(La, Nb)-codoped t-ZrO₂ (P42/nmc) with dopants on 6.25% and 6.25% of cation sites, respectively, clamped to the polar phase's (001) plane at 0% biaxial strain, in its own lowest orientation, one quasi-random Zr28La2Nb2O64 cell; r2SCAN+rVV10; mean Born effective charge of La 4.29 e; mean Born effective charge of Zr 5.45 e; mean Born effective charge of Nb 6.06 e; mean Born effective charge of O -2.71 e